harmonic transition-state theory on rev-vdW-DF2 gives Ru(OH)F4* + H* → RuF4* + H2O* on Ru(0001) (remark: this method missed its lab check on barriers; the saddle is only one stage's, and another may be higher; DFT didn't follow the whole path) a base-10 logarithm of the per-site forward rate constant in s⁻¹ at 200 °C and unit coverages of 1.4, a base-10 logarithm of the per-site forward rate constant in s⁻¹ at 300 °C and unit coverages of 3.6, a base-10 logarithm of the per-site forward rate constant in s⁻¹ at 400 °C and unit coverages of 5.1 and a lg(k_rev/s⁻¹) at 300 °C, site-normalised, unit coverages of 5.5. HSE06 on r²SCAN+rVV10 geometries predicts that wurtzite Al0.75Sc0.25N with Y on 16.7% of the cation sites ((0001) film at 0% biaxial strain, one quasi-random Al28Sc12Y8N48 cell, uniform polarization reversal through the layered hexagonal structure) (remark: not checked against measurements) has a polarisation switching barrier of 232.6 meV per formula unit. rev-vdW-DF2 gives an isolated Mo atom on pristine Pnma-NiSi(010) (b < a, c) (remark: the same calculation in r2SCAN+rVV10 missed its lab check on barriers; probably depends on the cell's size; the thin slab distorts; the surface is metastable, as it has a lower form) a hopping diffusion barrier along the second easiest direction of 3.002 eV. harmonic transition-state theory on optB88-vdW//rev-vdW-DF2 predicts that the reaction Co(iPr-amd)* → Co* + iPr-amd* on Co/Si-terminated CoSi2(110) (iPr-amd: N,N'-diisopropylacetamidinate) (remark: the same calculation in rev-vdW-DF2 missed its lab check on barriers) has a log10(kf/s⁻¹) at 200 °C of 8.3, a log10(kf/s⁻¹) at 300 °C of 9.0, a log10(kf/s⁻¹) at 400 °C of 9.5 and a lg(k_rev/s⁻¹) at 300 °C, site-normalised, unit coverages of 5.8. transition-state theory on optB88-vdW//r²SCAN+rVV10 gives the reaction O-[C4H12NSi]* + MoCl5 → O-MoCl4* + [C4H12NSi]Cl at a full inhibitor layer of bis(dimethylamino)dimethylsilane (bound by SiMe2(NMe2)2 + H* → SiC4H12N* + C2H7N; 2.1 per nm²) on amorphous SiO2 film surface with an areal OH density of 4.1/nm² (1.45 nm² periodic slab, gas held at 10 Pa) (remark: not checked against measurements; one patch of a glass that a learned potential made; the slab has a lower form; with estimated vibrations) a log10 of the net turnover frequency in s⁻¹ at 250 °C, neglecting competing reactions of -15.9, a log10 of the net turnover frequency in s⁻¹ at 400 °C, neglecting competing reactions of -12.6 and a log10 of the net turnover frequency in s⁻¹ at 550 °C, neglecting competing reactions of -10.5. r2SCAN meta-GGA predicts that an interstitial In atom in hydrogenated amorphous silicon containing 10 at.% hydrogen (in the +2 charge state, mean over the most stable site of each cell) (remark: a learned potential made the glass; charge or spin leaves the guest in some cells) has a total magnetisation of 1 Bohr magnetons. PW6B95-D3(BJ)//ωB97X-D3(BJ) gives the gas-phase reaction HfCpCl3 + Si(NH2)3 → HfCpCl2 + SiCl(NH2)3 (second reactant: a molecular model of a K centre, which is a threefold Si with an unpaired electron; surface modeled: silicon nitride) (remark: not checked against measurements; the saddle lies below the separated products; another of the model's groups binds in the highest saddle, which may lie too low; a far lower saddle may exist; strong spin-orbit coupling is left out) a doublet TS enthalpy relative to isolated reactants (T = 298 K) of -19.0 kJ/mol. HSE06 on r²SCAN geometries predicts that a Zn atom (with a share of the trapped electrons; neighbours O at 1.97, 2.09 and 2.11 Å; nearest metal Ga at 2.49 Å; 1.76 Å from the defect) at an O vacancy (charge 0; the missing O was bonded to 1 In, 1 Ga and 1 Zn; nearest metals Ga at 1.4 Å, Zn at 1.8 Å, In at 2.2 Å, Zn at 3.0 Å and In at 3.5 Å) in amorphous InGaZnO4 of low density (5.24 g/cm³) (remark: such values missed their lab check; a learned potential made the glass) has a ⁶⁷Zn NMR quadrupolar coupling parameter C_Q of 27.7 MHz and an EFG tensor asymmetry of 0.75. PBE0-D3(BJ) predicts that the gas-phase reaction AlH3(OMe2) → AlH3 + Me2O (remark: this method missed its lab check) has a ΔH_diss(298 K) of the bond of 95.5 kJ/mol and a reaction entropy at 298 K and 1 bar of 132 J/(mol K). binary-encounter-Bethe (BEB) theory on Hartree-Fock orbitals with an ωB97M-V threshold gives gaseous FeF (name: iron monofluoride) (remark: not checked against measurements; Hartree-Fock's electronic state may differ from DFT's; a ground state's spin is unsure) a σ_max (total electron-impact ionization) of 4.37 Å² and a peak position of the electron-impact ionization cross section of 94 eV. PBEsol on HSE06 geometries predicts that a lattice vacancy adjacent to an oxygen interstitial in Si (charge +1, spin 1/2, about C2v symmetry, nucleus: Si with 4 Si at 2.35 to 2.37 Å, 3.63 Å from the atom with the most spin, mean of 4 alike) (remark: another electronic state than HSE06's) has a Voronoi spin population of the atom of 0.010 electrons. HSE06 on r²SCAN geometries predicts that an O atom (bonded to 1 In, 1 Ga and 1 Zn at 1.80 to 2.11 Å) (the higher in coupling of 2 such) in amorphous In-Ga-Zn oxide (In:Ga:Zn = 3:2:1) (defect-free, quenched sample 2) (remark: such values missed their lab check; a learned potential made the glass) has a ¹⁷O C_Q of 4.96 MHz. transition-state theory on optB88-vdW//r²SCAN+rVV10 predicts that the reaction O-H* + BCl3 → O-BCl2* + HCl on amorphous Al2O3 film surface with an areal OH density of 7.2/nm² (1.11 nm² periodic slab, gas held at 10 Pa) (remark: r2SCAN+rVV10 missed its lab check on sticking probabilities; a lower path may exist; includes a surface proton's move; one patch of a glass that a learned potential made; other bonds change too; the saddle may be that of another motion; the slab has a lower form; with estimated vibrations) has an Arrhenius Ea of the reaction from the adsorbed state at 250 °C of 0.66 eV and a log10 k_fwd (k_fwd in s⁻¹, adsorbed reactant) at 250 °C of 7.0. PBE0-D3(BJ)//ωB97X-D3(BJ) predicts that the gas-phase ion-pair formation e⁻ + BMe(NMe2) → B(NMe2)⁺ + CH3⁻ + e⁻ (remark: not checked against measurements) has a thermochemical threshold Eth(0 K) of 11.38 eV. GGA-PBEsol gives Pd on Ag's site in Ag [Fm-3m] (remark: this method missed its lab check) a V_rel of -2.7 Å³, a strain derivative of the formation energy under tensile biaxial strain in the (111) plane of 23 meV/% and a formation energy change per unit tensile strain under [100] uniaxial stress of 3 meV/%. r2SCAN meta-GGA gives Co substituting for Si at the coincidence interface of Si-terminated CoSi2(111) with Ti(0001) (one antisite atom per 0.86 nm², matched at 7:12 surface cells, rotated by 10.9°, Ti strained by -2.2% and -2.2%) (remark: not checked against measurements; an idealized interface, with no sites tried inside the Ti; the partner has distorted; the host has moments that may be an artifact; the interface was relaxed in a higher electronic state) a ΔE_seg for the lowest-energy segregation site, bulk CoSi2 substitutional reference (negative = attractive) of -0.27 eV.